DFT results

[MACE-MPA-0+D3(BJ) (machine-learned potential)] InGaZnO4 [R3m], neutral Ag interstitial, 28-atom cell, from the pure elements: ΔEf = 4.26 eV
[r2SCAN+rVV10] Mn1 Nb6 Rh1 [Pm-3], neutral manganese antisite on the niobium site (Mn_Nb), 32-atom simulation cell, with respect to the elemental phases (remark: doubtful: the cells may be in different spin or electronic states, so their differences needn't come from the stated change): ΔEf = -1.17 eV
[hybrid DFT (HSE06)] Ca2 Ga3 Si1 Zn4 [P-4m2], neutral vacancy on the calcium sublattice (V_Ca), 30-atom simulation cell, with respect to the elemental phases (remark: doubtful: it includes the strain energy of another functional's geometry): ΔEf = 3.17 eV
[hybrid DFT (HSE06)] HfZrIr4Zn2 [P4/mmm], neutral Hf-on-Zr antisite, 32-atom cell, from the pure elements (remark: doubtful: it includes the strain energy of another functional's geometry): ΔEf = -0.19 eV
[DFT-PBEsol] H1 N1 Ra1 [I4mm], neutral vacancy on the radium sublattice (V_Ra), 24-atom simulation cell, with respect to the elemental phases: ΔEf = 3.69 eV
[hybrid DFT (HSE06)] Na2SO3 [P-3], neutral Na vacancy (site 3 of 3), 36-atom cell, from the pure elements (remark: doubtful: it includes the strain energy of another functional's geometry): ΔEf = 3.72 eV
[DFT-PBEsol] Ba2 Ge4 Pd1 Pt3 [P-4m2], neutral vacancy on the barium sublattice (V_Ba), 30-atom simulation cell, with respect to the elemental phases: ΔEf = 3.69 eV
[hybrid DFT (HSE06)] Cu1 La4 Pt3 [Pmm2], neutral copper self-interstitial (Cu_i), 32-atom simulation cell, with respect to the elemental phases (remark: doubtful: it includes the strain energy of another functional's geometry): ΔEf = 0.88 eV
[r2SCAN+SOC] TaW [P-1], neutral N interstitial, 32-atom cell, W-rich (remark: doubtful: it includes the strain energy of another functional's geometry): ΔEf = -2.10 eV
[DFT (r2SCAN)] Ag12 Ga1 Zn3 [P4/mmm], neutral vacancy on the zinc sublattice (V_Zn) (site 2 of 2), 32-atom simulation cell, with respect to the elemental phases: ΔEf = 0.63 eV
[MS-B86bl] C5 Hf2 Nb1 Ti2 [R-3m], neutral vacancy on the titanium sublattice (V_Ti), 40-atom simulation cell, with respect to the elemental phases (remark: doubtful: it includes the strain energy of another functional's geometry): ΔEf = 8.20 eV
[DFT-PBEsol] Al6 Co1 Cu3 Ni2 [Cmmm], neutral aluminum antisite on the copper site (Al_Cu) (next to 8 Al, 3 Cu and 3 Ni), 24-atom simulation cell, with respect to the elemental phases: ΔEf = 1.10 eV
[r2SCAN-L] Nb1 Ru6 Ta2 Ti3 [I4/mmm], neutral tantalum antisite on the titanium site (Ta_Ti) (site 1 of 2), 24-atom simulation cell, with respect to the elemental phases (remark: doubtful: it includes the strain energy of another functional's geometry): ΔEf = 1.18 eV
[DFT (r2SCAN)] Co1 Ga4 Ir2 [R-3m], neutral iridium antisite on the cobalt site (Ir_Co), 28-atom simulation cell, with respect to the elemental phases: ΔEf = -0.36 eV
[DFT (r2SCAN)] Ba1 Ir2 Sn2 [I4/mmm], neutral vacancy on the barium sublattice (V_Ba), 25-atom simulation cell, with respect to the elemental phases: ΔEf = 3.30 eV
[hybrid DFT (HSE06)] Cu1 O6 Sr1 Te1 [P312], neutral interstitial lithium atom (Li_i), 27-atom simulation cell, with respect to the elemental phases (remark: doubtful: it includes the strain energy of another functional's geometry): ΔEf = -4.92 eV
[DFT-PBEsol] Al8 Mo2 Ti1 [Cm], neutral vacancy on the aluminum sublattice (V_Al) (site 8 of 8), 33-atom simulation cell, with respect to the elemental phases: ΔEf = 2.10 eV
[PET-OMAD-S (machine-learned potential)] Ba2Ga3Sn [Pmm2], neutral Ba vacancy (next to 10 Ga and 2 Sn), 24-atom cell, from the pure elements: ΔEf = 2.40 eV
[DFT-PBEsol] Pb4 S7 Sn3 [Imm2], neutral tin antisite on the sulfur site (Sn_S) (site 3 of 7), 28-atom simulation cell, with respect to the elemental phases: ΔEf = 2.45 eV
[DFT-PBEsol] Zr2GaN [R3m], neutral Zr vacancy (site 1 of 2), 28-atom cell, from the pure elements: ΔEf = 3.75 eV
[BEEF-vdW] Br1 F2 Ge1 Tl1 [P-1], neutral vacancy on the thallium sublattice (V_Tl), 30-atom simulation cell, with respect to the elemental phases (remark: doubtful: it includes the strain energy of another functional's geometry): ΔEf = 2.42 eV
[PET-OMat-S (machine-learned potential)] Ag3 Co2 Cu1 Sn2 [R-3m], neutral copper antisite on the cobalt site (Cu_Co), 32-atom simulation cell, with respect to the elemental phases: ΔEf = -0.29 eV
[DFT-PBEsol] YFe2BSi [I4mm], neutral Fe vacancy, 25-atom cell, from the pure elements (remark: doubtful: it relaxed to a cell whose proportions differ from the given one's by over 8%): ΔEf = 2.20 eV
[SevenNet-l3i5 (machine-learned potential)] Bi1 Hf2 Na1 O6 [R3], neutral vacancy on the oxygen sublattice (V_O) (2-fold site), 40-atom simulation cell, with respect to the elemental phases: ΔEf = 5.43 eV
[BEEF-vdW] SiO2 [P1], neutral Fe interstitial, 48-atom cell, O-rich (remark: doubtful: it includes the strain energy of another functional's geometry): ΔEf = 4.27 eV
[DFT (r2SCAN)] Al5 Ga1 P6 [R3], neutral vacancy on the gallium sublattice (V_Ga), 48-atom simulation cell, with respect to the elemental phases: ΔEf = 4.94 eV
[DFT (r2SCAN)] Ba4 Bi2 O1 [P21/m], neutral interstitial hydrogen atom (H_i), 28-atom simulation cell, with respect to the elemental phases: ΔEf = 0.46 eV
[DFT (LDA)] As3 Ga5 In1 Sb3 [Pm], neutral vacancy on the antimony sublattice (V_Sb) (next to 4 Ga), 24-atom simulation cell, with respect to the elemental phases (remark: doubtful: it includes the strain energy of another functional's geometry): ΔEf = 2.80 eV
[hybrid DFT (HSE06)] Bi3 Mg4 [I-43d], neutral vacancy on the magnesium sublattice (V_Mg), Bi-rich limit, 28-atom supercell (remark: doubtful: it includes the strain energy of another functional's geometry): ΔEf = 0.90 eV
[rev-vdW-DF2] beta-InSe [P63/mmc], neutral Se vacancy, 32-atom cell, Se-rich: ΔEf = 2.21 eV
[hybrid DFT (HSE06)] Al1 N8 Sc1 Y6 [R-3m], neutral scandium antisite on the yttrium site (Sc_Y) (site 3 of 3), 48-atom simulation cell, with respect to the elemental phases (remark: doubtful: it includes the strain energy of another functional's geometry): ΔEf = -0.45 eV
[DFT-PBEsol] ordered Zr2Ge0.5Si0.5 [P4/mcc], neutral germanium antisite on the silicon site (Ge_Si), 24-atom simulation cell, with respect to the elemental phases: ΔEf = 0.12 eV